Calculated properties

Compound	Symmetry	Functional	Hole mass (harmonic mean over directions) [m_e]
monoclinic HfTiPt₂S₈	P2/m	rev-vdW-DF2	0.555